wurtzite AlN, C_{N}–B_{Al}, charge +2, spin 1/2, about Cs symmetry, nucleus: Al with 3 N at 1.85 to 1.89 Å and 1 C at 2.33 Å, 2.33 Å from the atom with the most spin, mean of 2 alike by DFT-HSE06 (remark: the isotropic part lacks core polarization) → ²⁷Al Fermi contact coupling A_iso 16.7 MHz, b(²⁷Al) = (A∥ − A_iso)/2 7.37 MHz
α-Al2O3 (space group R-3c), Be_{Al}, charge 0, spin 1/2, about C1 symmetry, nucleus: Al with 6 O at 1.82 to 1.97 Å, 1.87 Å from the atom with the most spin by DFT-HSE06 (remark: the isotropic part lacks core polarization) → ²⁷Al Fermi contact coupling A_iso -25.1 MHz, b(²⁷Al) = (A∥ − A_iso)/2 1.19 MHz